First-principles data

| Formula | Symmetry | experiment | Method | Remark | Result |
|---|---|---|---|---|---|
| Ta | Im-3m | a = 3.296 Å (bcc), density 16.6 g/cm³ (bulk) | DFT-PBE | - | a-axis lattice constant 3.319 Å; ρ 16.44 g/cm³; ⟨d_NN⟩ 2.874 Å |
| AuGaSe2 | P3m1 | - | PET-MAD-S 1.6 (machine-learned potential) | - | lowest zone-center optical phonon frequency (negative if imaginary) 29.55 cm^-1 |
| SrZrO2 | R3m, No. 160 | - | DFT-PBEsol | - | volume per atom 18.7 A^3/atom |
| β-Ge3N4 | - | - | DFT-PBE | doubtful | reciprocal of the direction-averaged inverse hole effective mass 6.055 m₀ |